DFT results

Within HSEsol, D024 TiPt3 in P63/mmc is found to have an average DOS within approximately ±0.4 eV of the Fermi level of 0.244 states/eV per atom.
Within SevenNet-0 (machine-learned potential), Te$_{\mathrm{S}}^{0}$ (site 2 of 2) in ordered ZnS$_{0.75}$Te$_{0.25}$ in P$\bar{4}$m2, #115 (32-atom supercell, referenced to the pure elements) is found to have an energy of formation of 1.08 eV.
Cd$_4$MnS$_4$Se in I$\bar{4}$, #82 was studied in HSE06 hybrid DFT, where its theoretical widest band gap in the vicinity of the Fermi level equals 1.906 eV, its theoretical energy separation between the highest filled and lowest empty states equals 1.906 eV and its largest atomic spin magnetic moment equals 4.465 Bohr magnetons.
Within HSE06 hybrid DFT, Sc$_{\mathrm{Ta}}$ in theta-tantalum nitride (sublattice concentration 1/18) is found to have an energy of substitution of 0.61 eV.
Within DFT-LDA, a (10$\bar{1}$1) slab of dititanium nitride (Ti$_2$N) in P$\bar{3}$1m, #162 (12.9 Å slab) (remark: doubtful: it includes the strain energy of another functional's geometry) is found to have a γ$_{surf}$ of 2.70 J/m2.
the Sn$_4$SbP$_2$ (10$\bar{1}$1) surface in R$\bar{3}$m, #166 (10.5 Å slab) was studied in DFT (PBEsol), where its average DOS within approximately ±0.2 eV of the Fermi level equals 0.447 states/eV per atom.
SrCaPdGa in Amm2, #38 was studied in PET-OMat-S (machine-learned potential), where its V/N equals 28.2 Å³/atom.
Within HISS, the Mg$_2$ZrRh (100) surface in I4/mmm, #139 (4.3 Å slab) is found to have an average DOS within approximately ±0.2 eV of the Fermi level of 0.612 states/eV per atom.